DFT results

[rev-vdW-DF2] the reaction CH3C* + O* → CH2C* + OH* on Ru(10-15): C-H distance in the transition state (breaking bond) = 1.34 Å, H-O distance in the transition state (forming bond) = 1.27 Å, magnitude of the transition state's imaginary frequency (rigid slab) = 1452 cm-1, net Bader charge on the adsorbate in the transition state = -1.12 e, zero-point correction to the forward barrier = -0.11 eV
[rev-vdW-DF2] reaction PhEt* + O* → cyclo[C(CHCH3)CHCHCHCHCH]* + OH* on Mo(110), PhEt: ethylbenzene: C-H distance in the transition state (breaking bond) = 1.48 Å, H-O distance in the transition state (forming bond) = 1.20 Å, magnitude of the transition state's imaginary frequency (rigid slab) = 1221 cm-1, net Bader charge on the adsorbate in the transition state = -1.88 e, zero-point correction to the forward barrier = -0.13 eV
[rev-vdW-DF2] the reaction CCHO* + O* → CCO* + OH* on Ir(211): C-H distance in the transition state (breaking bond) = 1.41 Å, H-O distance in the transition state (forming bond) = 1.22 Å, magnitude of the transition state's imaginary frequency (rigid slab) = 1426 cm-1, net Bader charge on the adsorbate in the transition state = -0.94 e, zero-point correction to the forward barrier = -0.16 eV
[rev-vdW-DF2] reaction Rh(cod)(Cp)* → Rh(cyclo[CCHCHCHCH])(cod)* + H* on Rh(211), cod: 1,5-cyclooctadiene: C-H distance in the transition state (breaking bond) = 1.57 Å, magnitude of the transition state's imaginary frequency (rigid slab) = 788 cm-1, net Bader charge on the adsorbate in the transition state = -0.34 e, zero-point correction to the forward barrier = -0.16 eV